Q: What does HSE06 hybrid DFT give for SrAsH in P21/m?
A: The calculated min. direct gap is 1.395 eV and the directional harmonic mean hole mass ⟨1/m_h*⟩⁻¹ is 0.274 m₀.

Q: What does DFT-LDA give for a (10-10) slab of Pb3SnS4 in No. 166 (4.8 Å thick film)?
A: The calculated min. direct gap is 0.641 eV.

Task: estimate the HSE06 hybrid DFT result for the (100) surface of In2Ga2S5Se in C2 (4.6 Å film).
Answer: calculated min. direct gap 1.708 eV

Task: estimate the HSE06 hybrid DFT result for the (110) surface of Hg2SSe in I-42d (6.4 Å film).
Answer: calculated min. direct gap 1.532 eV